Simulation summary

[ωB97M-V//ωB97X-D3(BJ)] initial complex formed between BBr3 and H2O2 in the gas phase before protolytic cleavage to BBr2OOH and HBr, spin multiplicity 1 (remark: not checked against measurements): enthalpy at 298 K with respect to the infinitely separated reactants = -38.0 kJ/mol
[HSE06 on r2SCAN+rVV10 geometries] tetragonal P42/nmc phase of Hf0.5Zr0.5O2 with Sr on 3.12% of the cation sublattice, 1.56% of O sites vacant for charge compensation and a further 1.56% vacant without compensation, zero stress, one Zr16Hf15SrO62 special quasirandom structure (SQS) (remark: not checked against measurements; the tetragonal cell is distorted, and is tetragonal only on average): theoretical electronic band gap (counting any defect levels) = 2.21 eV
[r2SCAN+rVV10] Cd-doped layered hexagonal ZnS (4.17% of cation sites, layers held flat), zero stress, one Zn46Cd2S48 special quasirandom structure (SQS): mean Bader charge on Zn atoms = 1.00 e, mean Bader charge on Cd atoms = 0.97 e, mean Bader charge on S atoms = -1.00 e
[LDA + Kubo-Greenwood on PBEsol geometries] iron disilicide [P4/mmm], random distribution of silicon vacancies, defect site fraction 6.2/100 overall, 9% on Si sites, FM initial guess, static ions, mean over x, y and z, σ = σ_↑ + σ_↓ (remark: spin mixing could raise it; may be somewhat high, as the method gives the perfect crystal a resistivity too; the host has few or slow carriers, so it may be off severalfold; not fully relaxed): residual (zero-temperature) resistivity = 147 μΩ·cm, specific residual resistivity of the defects ρ_0/c = 24 μΩ cm per % of sites
[DFT (PBEsol)] Zr_Rh at the Σ3 (112)[1-10] STGB in CsCl-type RhAl, solute coverage of one atom per 0.87 nm² (remark: not checked against measurements): segregation energy at the most stable site, relative to a substitutional site in bulk RhAl (negative = favorable segregation) = -1.29 eV
[r2SCAN+rVV10] densified a-SiO2, reaction Si-O + H2 → Si-H + H-O of one molecule with one Si-O bond, with the molecule sitting beside a single 1.65 Å bond picked because its product lies low, unreacted, with 4 O on the attacked Si and 2 Si on the leaving O at 124° to the bond (remark: the glass is a bond-switching model): Bader charge on the attacked Si atom = 3.25 e, Bader effective charge of the departing O atom = -1.63 e, Bader charge q of the attacking H from the incoming molecule = 0.00 e, transferred-H Bader charge = 0.00 e
[r2SCAN+rVV10] Si(100)-(2×1), with one H on each dimer atom, reaction Si-H* + B(OEt)3 → Si-B(OEt)2* + EtOH (ligand exchange on a hydrogen-ended surface), 1.18 nm² cell (remark: not checked against measurements): adsorption energy E_ads of the reactant (negative = exothermic) = -0.53 eV, energy of the separated products relative to the separated reactants = 1.10 eV, reaction energy from separated reactants to separated products at the most favorable site found = 1.00 eV, E(adsorbed products before desorption) − E(separated reactants) = 0.73 eV, energy required to desorb the gaseous product = 0.37 eV
[ωB97X-D3(BJ)] the gas-phase protolysis CrO2Cl2 + H2O2 → CrO2(OOH)Cl + HCl: bond length r(Cr–Cl) (reactant 1, reacting bond) = 2.11 Å, Mayer bond order of the reacting Cr-Cl bond in the first reactant = 1.05, q_Hirshfeld(Cr) in the first reactant = 0.70 e, bond distance d(H–O) (reactant 2, reacting bond) = 0.97 Å, MBO(H–O) for the reacting bond in the second reactant = 0.98
[optB86b-vdW on r2SCAN geometries] TaN [P-62m], dissolved Co, rich limits set by the pure elements or spontaneous vacancies, ignoring other compounds (remark: the same calculation in r2SCAN missed its lab check; may not be converged with the cell's size; this route is in doubt): Q (V_Ta mechanism, equilibrium, Ta-rich, from the most stable site) = 6.43 eV, equilibrium activation energy Q for diffusion via Ta vacancies in the N-rich limit, measured from its lowest-energy site = 3.75 eV
[LAK on r2SCAN geometries] amorphous InGaZnO4 with a low mass density of 5.24 g cm⁻³, H atom (neighbours Zn at 1.56 Å (which has 2 O), Zn at 1.99 Å (4 O); nearest O at 2.50 and 2.64 Å) at an O vacancy with one H 2.5 Å away (charge 0; as H on metal; the missing O was bonded to 1 Ga and 2 Zn; the metals nearest to the vacant site are Ga at 1.7 Å, Zn at 1.8 Å, Zn at 2.2 Å, Ga at 3.5 Å and Zn at 3.6 Å) (remark: a learned potential made the glass; this form is never the stable one in HSE06): integrated s spin density within the atom's PAW sphere = 0.019 electrons
[PBEsol on HSE06 geometries] gallium monoarsenide, vanadium-on-gallium substitution, charge -1, spin 3/2, about C3v symmetry, nucleus: As with 3 Ga at 2.42 to 2.44 Å and 1 V at 2.51 Å, 2.51 Å from the atom with the most spin, mean of 3 alike (remark: the isotropic part lacks core polarization; in a test radical the isotropic part was over 25% off the all-electron value): ⁷⁵As isotropic hyperfine coupling constant a_iso = -41.6 MHz, axial hyperfine interaction parameter b for ⁷⁵As (where A∥ = a + 2b) = -4.09 MHz
[r2SCAN on r2SCAN+rVV10 geometries] OSG network (SiCOH) of composition Si32C16O48H32 whose bridging units are 25% CH2, reaction Si-C + HBr → Si-Br + H-C of one molecule with one Si-C bond, one typical bond, r = 1.85 Å, θ(Si–C–X) = 109°/109°/110°, nearest neighbors of attacked Si: 2 O and 2 C, of leaving C: 2 H and 2 Si (remark: barely checked against measurements; the glass is a bond-switching model; probably about 0.2 eV too low, to judge by coupled cluster on molecules): energy of the activated complex relative to the free gas and the bare glass = 1.76 eV, barrier to reaction from the molecule's energetically most favourable state beside the bond = 1.22 eV